| crystal | symmetry | system | functional | remark | result | experimental value |
|---|---|---|---|---|---|---|
| Fe₃Si | Pm-3n | (210) slab | r2SCAN | - | surface energy per unit area 2.2 J/m^2 | - |
| MnAuNbS₄ | I222 | - | r2SCAN+rVV10 | - | total magnetic moment per atom 0.0 μB/atom | - |
| BeSiN₂ | Pmc2₁ | - | r2SCAN | - | ρ 3.26 g/cm^3; cohesive energy E_c 5.91 eV/atom | BeSiN2 (wurtzite, P63mc): density 3.24 g/cm³ (X-ray density) |
| Zn₅Fe₁₈O₃₂ | I-4 | - | r2SCAN+U | the magnetic order is undecided | maximum local moment m_max 3.97 μB; volume magnetization μ_0M 0.58 T; energy of the lowest non-ferromagnetic order relative to the ferromagnetic state -81 meV per magnetic atom | - |
| Bi₂Mg₈Te₅ | I-4m2 | - | r2SCAN+rVV10 | - | elastic shear modulus 15 GPa; Young's modulus (Y) 39 GPa | - |
| Pd₂PtCuHg₂ | P4mm | - | r2SCAN | - | bulk modulus B 152 GPa | - |
| MnInAs | P4/nmm | - | r2SCAN | - | cell volume per atom 24 Å³ per atom | - |
| Ir₂WO₆ | Pna2₁ | (110) slab, against: water | DD-RSH-CAM, as a correction to r2SCAN | - | DD-RSH-CAM ionization potential 5.74 eV; DD-RSH-CAM electron affinity 4.56 eV | - |
| CuPb₃ | Cmce | spin-restricted | r2SCAN+rVV10 | - | ρ 11.20 g/cm^3; cohesive energy E_c 3.25 eV/atom; density of states at the Fermi energy 0.466 per eV per atom | - |
| Zr2Nb2C3 | C2/m | (31-1) surface | r2SCAN | - | vacuum work function 3.8 eV | - |
| Mg₄(BH₄)(BO₃)₂F | P2₁/c | - | r2SCAN+rVV10 | - | bulk modulus B 84 GPa | - |
| MgNiFeSnSe₄ | P2₁/m | - | r2SCAN+rVV10 | - | calculated band gap 0.0 eV | - |